DFT results

* AuCo3Sb12 (R-3): DFT-PBEsol density of states within about 0.4 eV of the Fermi energy 0.433 states/eV per atom